DFT results

When the reaction H2* → 2 H* on Mo(110) precovered with 2.3 PhEt per nm² (1.75 nm² cell, PhEt: ethylbenzene) is calculated with r2SCAN+rVV10//rev-vdW-DF2 (remark: the same calculation in rev-vdW-DF2 missed its lab check on clean surfaces' barriers; the clean surface's cell may differ in width), the ΔE$_{a}$,app (covered − clean), with gas-phase reference states is 0.03 eV.
We ran r2SCAN+rVV10//rev-vdW-DF2 on CH$_{3}$OH(ad) → CH$_{2}$OH(ad) + H(ad) on EtCp/Ru(0001) (EtCp precoverage 1.3 × 10¹⁴ cm⁻²) (in-plane cell area 1.59 nm²) (remark: the same calculation in rev-vdW-DF2 missed its lab check on clean surfaces' barriers; the clean surface's cell may differ in width) and found that its ΔE$_{a}$,app (covered − clean), with gas-phase reference states is 0.21 eV.